Calculated properties

amorphous phase of In-Ga-Zn-O with 10:1:1 cation stoichiometry, In atom (bonded to 5 O at 2.10 to 2.32 Å), pristine, quenched model 5 by LAK on r2SCAN geometries (remark: such values missed their lab check, which had only other elements; a learned potential made the glass) => ¹¹⁵In quadrupolar coupling constant C_Q 71 MHz